With r²SCAN, we obtain for rhombohedral CePuO$_4$ in R$\bar{3}$m an electron effective mass m* of 4.80 m_e.